First-principles data

LAK on r²SCAN geometries predicts that Sb-doped 4H-SiC (P6₃mc, 0.781% of C sites substituted, 3.8×10²⁰ cm⁻³) (neutral dopants periodically arranged on hexagonal sites (4 Si neighbors, symmetry 3m), undoped lattice constants from r2SCAN, SOC omitted) (remark: not checked against measurements; another form is close in energy, and other methods may prefer it; its carriers are neither clearly free nor bound) has a change in CBM energy due to doping, with the host atom cores as reference of -0.078 eV, a spectral weight PKm(k) of the conduction band edge state of 86 % and a Sb character at the bottom of the conduction band of 2.0 %.
r2SCAN gives cubic BN (F-43m) with Zn on 6.25% of the B sites (5.3×10²¹ cm⁻³) (periodic array of neutral dopants, at the undoped r2SCAN lattice, no spin-orbit coupling) (remark: not checked against measurements; its carriers are neither clearly free nor bound) a change in CBM energy due to doping, with the host atom cores as reference of 0.236 eV, a spectral weight PKm(k) of the conduction band edge state of 92 % and a Zn character at the bottom of the conduction band of 9.6 %.
r²SCAN on r²SCAN+rVV10 geometries predicts that 2H-MoSe2 (P63/mmc) with N on 1% of the Se sites (3.2×10²⁰ cm⁻³) (bulk layered crystal, periodic array of neutral dopants, at the undoped r2SCAN+rVV10 lattice, no spin-orbit coupling) (remark: not checked against measurements; its carriers are neither clearly free nor bound) has a change in CBM energy due to doping, with the host atom cores as reference of 0.030 eV, a spectral weight PKm(k) of the conduction band edge state of 95 %, a N character at the bottom of the conduction band of 0.1 % and a conduction band edge spin splitting (minority minus majority) of 0.009 eV.
LAK on r²SCAN+rVV10 geometries gives N-doped γ-InSe (space group R3m), 3.12% N on the Se sublattice, 5.3×10²⁰ cm⁻³ (layered bulk, periodic neutral impurities, site with 3 In neighbors in the layer's upper half (z), cell held at the host r2SCAN+rVV10 lattice, point group 3m at the dopant, SOC neglected) (remark: not checked against measurements; another form is close in energy, and other methods may prefer it; its carriers are neither clearly free nor bound) a change in CBM energy due to doping, with the host atom cores as reference of -0.082 eV, a spectral weight PKm(k) of the conduction band edge state of 96 %, a N character at the bottom of the conduction band of 1.5 % and a conduction band edge spin splitting (minority minus majority) of 0.027 eV.